monoclinic Hf1 S2 Se2 V1 [C2/m] by rVV10 -> mean layer spacing 5.944 Å
monoclinic GeC (germanium carbide) [P2/m] by rVV10 -> mean layer spacing 6.341 Å